Computed values

[r2SCAN meta-GGA] rhombohedral ScBiS₂ [R3̄m]: occupied S 3p band centre relative to E_F = -3.29 eV
[r2SCAN meta-GGA] Chevrel phase Mo₆MgS₈: bare Drude plasma energy = 1.75 eV, lowest principal unscreened plasma frequency = 1.66 eV, lowest plasmon energy = 21.88 eV, solar absorptance α_s (opaque) = 61 %, T_vis of a 10 nm film = 27 %, spectral width of the indefinite-permittivity range = 0.00 eV
[r2SCAN meta-GGA] spinel magnesium gallium oxide [Fd3̄m]: energy separation between the two highest valence bands = 0.00 eV
[r2SCAN meta-GGA] hexagonal Ni₆SrSi₄ [P6̄m2]: imaginary dielectric function ε_2 (interband only) at 0.5 eV = 77, imaginary dielectric function ε_2 (interband only) at 0.75 eV = 62, imaginary dielectric function ε_2 (interband only) at 1 eV = 32, imaginary dielectric function ε_2 (interband only) at 1.25 eV = 19, imaginary dielectric function ε_2 (interband only) at 1.5 eV = 15, imaginary dielectric function ε_2 (interband only) at 2 eV = 16
[r2SCAN meta-GGA] orthorhombic Ni₃Sr₂P₃ [Immm]: mean Bader charge on strontium atoms = 1.37 e, mean Bader charge on nickel atoms = -0.05 e, mean Bader charge on phosphorus atoms = -0.86 e
[r2SCAN meta-GGA] tetragonal Rh₅ScY₄ [P4/mmm]: imaginary dielectric function ε_2 (interband only) at 0.5 eV = 77, imaginary dielectric function ε_2 (interband only) at 0.75 eV = 42, imaginary dielectric function ε_2 (interband only) at 1 eV = 33, imaginary dielectric function ε_2 (interband only) at 1.25 eV = 20, imaginary dielectric function ε_2 (interband only) at 1.5 eV = 14, imaginary dielectric function ε_2 (interband only) at 2 eV = 8.9
[r2SCAN meta-GGA] Na2Ga2SeS2 [C2/m]: electron effective mass m_n* (density of states) = 0.33 m₀, conduction-band effective DOS at 300 K = 4.8e+18 per cm³, splitting between the lowest and second-lowest conduction bands = 1.13 eV, hole mass = 0.79 m₀, hole density-of-states effective mass = 1.7 m₀, hole effective density of states (Nv) at 300 K = 5.7e+19 per cm³
[r2SCAN meta-GGA] orthorhombic InIr₆Sc₅ [Immm]: electronic DOS at the Fermi energy = 0.11 per eV per atom
[r2SCAN shifted to the HSE06 gap + spin-orbit coupling] Tl3OAt [P63/mmc]: long-wavelength refractive index = 3.13, ε_∞ = 9.80, n at 589 nm = 4.04, long-wavelength birefringence = 0.375, birefringence at 589 nm = 0.751, E_onset (direct absorption, α = 1/μm) = 1.33 eV
[r2SCAN+rVV10] PbSF [Cmce]: mean Bader charge on lead atoms = 1.38 e, mean Bader charge on sulfur atoms = -0.57 e, mean Bader charge on fluorine atoms = -0.81 e
[r2SCAN meta-GGA] tetragonal ZrScSb [I4/mmm]: mean Sc Bader volume = 13.2 Å³, mean Zr Bader volume = 19.7 Å³, mean Sb Bader volume = 36.3 Å³
[r2SCAN+rVV10] C8H8Br2N2O3 [Cc]: shortest H–O bond length = 0.98 Å, shortest C–H bond length = 1.09 Å, shortest C–N bond length = 1.15 Å, shortest O–N bond length = 1.22 Å, distance between nearest carbon atoms = 1.45 Å, shortest C–Br bond length = 1.96 Å
[r2SCAN meta-GGA] cubic thallium(I) hexafluorosilicate [Fm3̄m]: n(Tl 6s) per atom summed over filled states = 1.9, centre of gravity of the occupied Tl 6s states with respect to the top of the valence band = -1.31 eV, n(Tl 6p) per atom summed over filled states = 0.4, centre of gravity of the occupied Tl 6p states with respect to the top of the valence band = -3.06 eV, n(Si 3p) per atom summed over filled states = 0.7, centre of gravity of the occupied Si 3p states with respect to the top of the valence band = -4.98 eV
[r2SCAN+rVV10] rhombohedral La₄PTe₃ [R3̄m]: mean La Bader volume = 24.2 Å³, mean P Bader volume = 33.6 Å³, mean Te Bader volume = 42.2 Å³
[r2SCAN meta-GGA] hexagonal AuPdCa₂As₂ [P6̄m2]: mean Bader charge on calcium atoms = 1.47 e, mean Bader charge on palladium atoms = -0.66 e, mean Bader charge on gold atoms = -0.73 e, mean Bader charge on arsenic atoms = -0.78 e
[r2SCAN meta-GGA] tetragonal ZnPd₇P₂Te₂ [I4/mmm]: imaginary dielectric function ε_2 (interband only) at 0.5 eV = 59, imaginary dielectric function ε_2 (interband only) at 0.75 eV = 37, imaginary dielectric function ε_2 (interband only) at 1 eV = 41, imaginary dielectric function ε_2 (interband only) at 1.25 eV = 38, imaginary dielectric function ε_2 (interband only) at 1.5 eV = 30, imaginary dielectric function ε_2 (interband only) at 2 eV = 23
[r2SCAN meta-GGA] cubic Ir₂MgSc [Fm3̄m]: formation energy per atom = -0.77 eV/atom
[r2SCAN meta-GGA] La6PdZn5 [Cmmm]: spectral width of the indefinite-permittivity range = 0.00 eV, absorptive part ε_2 of the interband dielectric function averaged from 800 to 2500 nm = 37
[r2SCAN+U+rVV10] Rb2WCl6 [C2/m]: m_e* = 5.40 m₀
[r2SCAN+rVV10] orthorhombic Fe₂NiTe₂ [Ibam]: orbital-resolved DOS at E_F for Ni 3d (eV⁻¹ per Ni atom) = 0.081, orbital-resolved DOS at E_F for Fe 3d (eV⁻¹ per Fe atom) = 0.10, orbital-resolved DOS at E_F for Te 5s (eV⁻¹ per Te atom) = 0.001, orbital-resolved DOS at E_F for Te 5p (eV⁻¹ per Te atom) = 0.048
[r2SCAN shifted to the HSE06 gap] triclinic Ag₂PHSe₄ [P1]: theoretical onset–gap separation (E_onset − E_gap) = 0.40 eV, E_onset (direct absorption, α = 10/μm) = 2.73 eV, direct contribution to the absorption coefficient at 589 nm = 0.16 per μm, theoretical maximum power conversion efficiency of a 0.5 μm thick solar cell from direct absorption = 14.6 %
[r2SCAN meta-GGA] tetragonal Ru₂FeTa₃ [P4/mmm], 99Ru Mössbauer spectrum: ruthenium isomer shift referenced to metallic ruthenium = 0.02 mm/s, quadrupole coupling eQV_zz at the Ru site = -0.09 mm/s, EFG V_zz (Ru) = -1.15 ×10²¹ V/m², η of the EFG at Ru = 0.00
[r2SCAN meta-GGA] tetragonal CoMoNb₆ [I4/mmm]: orbital-resolved DOS at E_F for Nb 4d (eV⁻¹ per Nb atom) = 0.62, orbital-resolved DOS at E_F for Mo 4d (eV⁻¹ per Mo atom) = 0.50, orbital-resolved DOS at E_F for Co 3d (eV⁻¹ per Co atom) = 0.37
[r2SCAN+rVV10] rhombohedral CdCe₃Rb₃S₈ [R3̄m]: spin polarization of the current = 100 %